MACE-MPA-0 (machine-learned potential) run on Co2Ni (P4/nmm) finished: lowest optical phonon frequency at Γ (imaginary shown as negative) = 108.1 cm^-1
PBE run on Sn2FeH6 (Fm-3m) finished: lowest optical phonon frequency at Γ (imaginary shown as negative) = -59.74 cm^-1